{"compound": "antipolar orthorhombic (Pbca) Hf0.5Zr0.5O2 with Er on 6.25% of the cation sites and compensating vacancies on 1.56% of the O sites", "system": "clamped to the polar phase's (001) plane at -2% biaxial strain, in its own lowest orientation, one quasi-random Hf15Zr15Er2O63 cell", "method": "PBEsol", "remark": "not checked against measurements", "energy above the polar Pca2_1 film [meV per formula unit]": -39.8}